DFT results

Pb3Zn2S5 (space group Cm, #8) was studied in LDA, where its calculated widest gap near the Fermi level equals 0.975 eV and its calculated gap between filled and empty levels equals 0.975 eV.
RhSeSO8 (space group Cm, #8) was studied in r²SCAN+D3(BJ) (remark: doubtful: it includes the strain energy of another functional's geometry), where its energy of mixing from RhS2O8 and RhSe2O8 in the C2/m structure equals 3.073 meV/atom.
CoPtNi2 (100) (space group I4/mmm, #139) (5.4 Å film) was studied in EAM (force field), where its surface energy equals 2.35 J/m2.
Ni6TiSi3Ge (space group Amm2) was studied in r²SCAN, where its density of states within about 0.4 eV of the Fermi level equals 0.522 states/eV per atom and its energy of mixing from Ni6TiGe4 and Ni6TiSi4 in the P-6m2 structure equals -5.739 meV/atom.
A neutral Ni vacancy in CaNi3Al2 (space group P6/mmm) (36-atom cell) was studied in PBEsol, where its density of states within about 0.4 eV of the Fermi level equals 0.471 states/eV per atom.
Within PET-OMat-S (machine-learned potential), NiPd3Pt4Sn4 (space group Cm, #8) is found to have a bulk modulus of 127 GPa.
Within r²SCAN, SrRuOsO6 (space group P312, #149) (remark: doubtful: the run may have ended in a false, metastable or unconverged electronic or spin state) is found to have a largest spin moment on one atom of 0.000 μB.
MgCuAs (space group P3m1, #156) was studied in PBEsol, where its elastic constant C33 equals 92.70 GPa, its elastic constant C44 equals 7.03 GPa and its Poisson's ratio (Hill average) equals 0.345.
A neutral Ga vacancy (site 4 of 5) in Ga5N2P3 (space group Cm) (30-atom cell, from the pure elements) was studied in PBEsol, where its formation energy equals 3.83 eV.
Bismuth on the silver site (Bi_Ag) in Ag3NO3Se (space group R3c, #161) (1 in 12) was studied in HSE06, where its calculated widest gap near the Fermi level equals 1.160 eV and its calculated gap between filled and empty levels equals 0.838 eV.
Neutral copper at an interstitial site (Cu_i) in TiPt4Se8Te2 (space group P3m1, #156) (45-atom cell, from the pure elements) was studied in PBEsol (remark: doubtful: it includes the strain energy of another functional's geometry), where its formation energy equals 0.47 eV.
SnCo3Ge2 (space group P6/mmm) was studied in PBEsol+DMFT, where its largest lasting moment of a d shell in the paramagnet equals 0.072 μB and its largest instantaneous moment of a d shell equals 1.364 μB.